Simulation summary

When a hydroxyl's H at interstitial H (charge -1; with two electrons trapped on metals) in amorphous InGaZnO4 (cooled at 270 K/ps) is calculated with LAK on r2SCAN geometries (remark: such values missed their lab check, which had only other elements; a learned potential made the glass; some sites may ionize in a larger cell; some sites aren't minima in HSE06; most sites include a lasting rearrangement of the glass; most sites are probably less stable than at charge +1), the absolute ²H quadrupole coupling constant C_Q, averaged over the 5 sites where the attached O is coordinated by 2 In and 1 Zn is 0.232 MHz, the absolute ²H quadrupole coupling constant C_Q, averaged over the 3 sites where the attached O is coordinated by 1 In and 1 Ga is 0.284 MHz, the size of the quadrupole coupling C_Q of ²H (mean over the 4 sites where its O is bonded to 1 In, 1 Ga and 1 Zn) is 0.255 MHz and the absolute ²H quadrupole coupling constant C_Q, averaged over the 4 sites where the attached O is coordinated by 1 In and 2 Zn is 0.264 MHz.
When an H on metal at an O vacancy holding two H (charge 0) in amorphous In-Zn oxide (In:Zn = 1:2) is calculated with DFT-r2SCAN (remark: such values missed their lab check, which had only other elements; a learned potential made the glass), the ²H quadrupole coupling e²qQ/h (C_Q), average magnitude over 4 sites is 0.044 MHz, the smallest absolute ²H quadrupole coupling constant C_Q among 4 sites is 0.035 MHz, the max abs(C_Q) for ²H over 4 sites is 0.055 MHz and the ²H C_Q magnitude std. dev. (1σ, 4 sites) is 0.009 MHz.
We ran DFT-r2SCAN on an H on metal at interstitial H (charge -1) in amorphous In-Zn-O with In:Zn = 2:1 (remark: such values missed their lab check, which had only other elements; a learned potential made the glass; some sites aren't minima in HSE06; most sites probably have a lower form) and found that its ²H quadrupole coupling e²qQ/h (C_Q), average magnitude over 8 sites is 0.054 MHz, its smallest absolute ²H quadrupole coupling constant C_Q among 8 sites is 0.033 MHz, its max abs(C_Q) for ²H over 8 sites is 0.084 MHz, its ²H C_Q magnitude std. dev. (1σ, 8 sites) is 0.018 MHz, its size of the quadrupole coupling C_Q of ²H (mean over the 4 sites where it's bonded to 2 In) is 0.048 MHz and its size of the quadrupole coupling C_Q of ²H (mean over the 3 sites where it's bonded to 1 In and 1 Zn) is 0.061 MHz.
When an H on metal at an O vacancy holding one H (charge -1; with two electrons trapped on metals) in amorphous oxide with a metal composition of In:Ga:Zn = 1:1:2 is calculated with DFT-r2SCAN (remark: such values missed their lab check, which had only other elements; a learned potential made the glass; most sites may ionize in a larger cell; most sites include a lasting rearrangement of the glass; most sites are probably less stable than at charge +1), the ²H quadrupole coupling e²qQ/h (C_Q), average magnitude over 13 sites is 0.066 MHz, the smallest absolute ²H quadrupole coupling constant C_Q among 13 sites is 0.046 MHz, the max abs(C_Q) for ²H over 13 sites is 0.082 MHz, the ²H C_Q magnitude std. dev. (1σ, 13 sites) is 0.011 MHz, the size of the quadrupole coupling C_Q of ²H (mean over the 4 sites where it's bonded to 1 Ga and 1 Zn) is 0.073 MHz and the size of the quadrupole coupling C_Q of ²H (mean over the 4 sites where it's bonded to 1 In and 1 Zn) is 0.065 MHz.
We ran HSE06 on r2SCAN geometries on an H on metal at an O vacancy holding two H (charge 0) in amorphous In-Zn oxide (In:Zn = 1:5) (remark: such values missed their lab check, which had only other elements; a learned potential made the glass) and found that its ²H quadrupole coupling e²qQ/h (C_Q), average magnitude over 4 sites is 0.066 MHz, its smallest absolute ²H quadrupole coupling constant C_Q among 4 sites is 0.054 MHz, its max abs(C_Q) for ²H over 4 sites is 0.088 MHz and its ²H C_Q magnitude std. dev. (1σ, 4 sites) is 0.015 MHz.
We ran HSE06 on r2SCAN geometries on a hydroxyl's H at interstitial H (charge +1) in amorphous oxide with a metal composition of In:Ga:Zn = 10:1:1 (remark: such values missed their lab check, which had only other elements; a learned potential made the glass; some sites aren't minima in HSE06; some sites include a lasting rearrangement of the glass) and found that its size of the quadrupole coupling C_Q of ²H (mean over the 7 sites where its O is bonded to 3 In) is 0.228 MHz.
We ran HSE06 on r2SCAN geometries on an H on metal at an O vacancy holding one H (charge -1; with two electrons trapped on metals) in amorphous oxide with a metal composition of In:Ga:Zn = 2:1:3 (remark: such values missed their lab check, which had only other elements; a learned potential made the glass; some sites may ionize in a larger cell; some sites include a lasting rearrangement of the glass; most sites are probably less stable than at charge +1) and found that its ²H quadrupole coupling e²qQ/h (C_Q), average magnitude over 6 sites is 0.066 MHz, its smallest absolute ²H quadrupole coupling constant C_Q among 6 sites is 0.054 MHz, its max abs(C_Q) for ²H over 6 sites is 0.078 MHz and its ²H C_Q magnitude std. dev. (1σ, 6 sites) is 0.008 MHz.
We ran DFT-r2SCAN on an H on metal at an O vacancy holding one H (charge -1; with two electrons trapped on metals) in amorphous oxide with a metal composition of In:Ga:Zn = 5:1:6 (remark: such values missed their lab check, which had only other elements; a learned potential made the glass; most sites may ionize in a larger cell; some sites aren't minima in HSE06; some sites include a lasting rearrangement of the glass; most sites are probably less stable than at charge +1) and found that its ²H quadrupole coupling e²qQ/h (C_Q), average magnitude over 12 sites is 0.063 MHz, its smallest absolute ²H quadrupole coupling constant C_Q among 12 sites is 0.036 MHz, its max abs(C_Q) for ²H over 12 sites is 0.095 MHz and its ²H C_Q magnitude std. dev. (1σ, 12 sites) is 0.018 MHz.
We ran HSE06 on r2SCAN geometries on a hydroxyl's H at interstitial H (charge -1; with two electrons trapped on metals) in amorphous In-Ga oxide (In:Ga = 1:1) (remark: such values missed their lab check, which had only other elements; a learned potential made the glass; some sites may ionize in a larger cell; some sites aren't minima in HSE06; most sites include a lasting rearrangement of the glass; most sites are probably less stable than at charge +1) and found that its ²H quadrupole coupling e²qQ/h (C_Q), average magnitude over 16 sites is 0.228 MHz, its smallest absolute ²H quadrupole coupling constant C_Q among 16 sites is 0.159 MHz, its max abs(C_Q) for ²H over 16 sites is 0.286 MHz, its ²H C_Q magnitude std. dev. (1σ, 16 sites) is 0.039 MHz, its absolute ²H quadrupole coupling constant C_Q, averaged over the 3 sites where the attached O is coordinated by 2 In and 1 Ga is 0.219 MHz and its size of the quadrupole coupling C_Q of ²H (mean over the 4 sites where its O is bonded to 3 In) is 0.260 MHz.
We ran HSE06 on r2SCAN geometries on an H on metal at interstitial H (charge -1) in amorphous oxide with a metal composition of In:Ga:Zn = 1:3:2 (remark: such values missed their lab check, which had only other elements; a learned potential made the glass; some sites aren't minima in HSE06; some sites include a lasting rearrangement of the glass; most sites probably have a lower form) and found that its size of the quadrupole coupling C_Q of ²H (mean over the 8 sites where it's bonded to 1 In and 1 Zn) is 0.055 MHz and its size of the quadrupole coupling C_Q of ²H (mean over the 3 sites where it's bonded to 2 Zn) is 0.072 MHz.
We ran HSE06 on r2SCAN geometries on an H on metal at an O vacancy holding two H (charge +2) in Ga$_{2}$O$_{3}$ with an amorphous structure (remark: such values missed their lab check, which had only other elements; a learned potential made the glass) and found that its ²H quadrupole coupling e²qQ/h (C_Q), average magnitude over 4 sites is 0.074 MHz, its smallest absolute ²H quadrupole coupling constant C_Q among 4 sites is 0.059 MHz, its max abs(C_Q) for ²H over 4 sites is 0.089 MHz and its ²H C_Q magnitude std. dev. (1σ, 4 sites) is 0.015 MHz.
We ran DFT-r2SCAN on an H on metal at an O vacancy holding one H (charge +1) in amorphous In2O3 (remark: such values missed their lab check, which had only other elements; a learned potential made the glass; some sites include a lasting rearrangement of the glass) and found that its ²H quadrupole coupling e²qQ/h (C_Q), average magnitude over 12 sites is 0.045 MHz, its smallest absolute ²H quadrupole coupling constant C_Q among 12 sites is 0.026 MHz, its max abs(C_Q) for ²H over 12 sites is 0.065 MHz and its ²H C_Q magnitude std. dev. (1σ, 12 sites) is 0.011 MHz.